First-principles data

r²SCAN predicts that an In atom (bonded to 6 O; to 5 O without the defect; 2.72 Å from the defect) at interstitial H (charge +1; as a hydroxyl; nearest metals Zn at 2.4 Å, Zn at 2.5 Å, In at 2.7 Å, Ga at 3.5 Å and In at 3.6 Å) in low-density amorphous InGaZnO4 (5.24 g/cm³) (remark: such values missed their lab check, which had only other elements; a learned potential made the glass) has a ¹¹⁵In nuclear quadrupole coupling constant (C_Q) of -238 MHz and an EFG asymmetry parameter η of 0.72.